Computed values

r²SCAN gives ullmannite-type IrSbSe (110) (Se-terminated, with Ir2SbSe beneath) a specific surface energy of 1.53 J m⁻².

r²SCAN predicts that CuFe2Ge2 (100) in #51 (terminated by a half layer of FeCu, with FeGe2 beneath) has a specific surface energy of 1.59 J m⁻².

r2SCAN+rVV10 gives MgCaSrSbP (010) in #36 (Sr-terminated, with P beneath) a specific surface energy of 0.98 J m⁻².

r²SCAN gives Al4Cu3Co (104) in #123 (Al4Cu3Co-terminated, with Al4Cu3Co beneath) a specific surface energy of 1.32 J m⁻².